Simulation summary

Within PBE, a neutral oxygen vacancy (VO) (site 4 of 5) in monoclinic Zn4CdO5 (Cm) (30-atom cell, from the pure elements) is found to have a formation energy of 3.74 eV.

Within MACE-MPA-0 (machine-learned potential), tetragonal NbScSrBaO6 (P4/nmm) (remark: doubtful: the cell and its end members may not have kept one structure) is found to have an energy of mixing from Ba2ScNbO6 and Sr2ScNbO6 in the P4/mmm structure of 0.953 meV/atom.

Within Stillinger-Weber (force field), tetragonal Zn2TeSe (P-4m2) is found to have a volume of 25.6 Å³ per atom.

Within PBE+D3(BJ), monoclinic SnNbSe2S2 (P2/m) is found to have a density of states within about 0.4 eV of the Fermi level of 0.393 states/eV per atom and an energy of mixing from NbSnS4 and NbSnSe4 in the P2/m structure of -1.582 meV/atom.